Computed values

compound, case, theory, remark, optical (vertical) transition level ε_opt(+2→+1) above the valence band edge of Si [eV], ionic relaxation energy in charge state +1 after a vertical transition from charge state +2 [eV], configuration-coordinate difference ΔQ between the +2 and +1 charge states [amu^½ Å]
near-interface Si vacancy in SiO2/Si(110), "d = 4.7 Å into Si from interface 1, 4 bonded Si neighbours", DFT-HSE06, one site in one model; one charge is only metastable; a nearby site is lower; a lower state of another sort isn't counted; this method missed its lab check, -0.07, 0.17, 4.8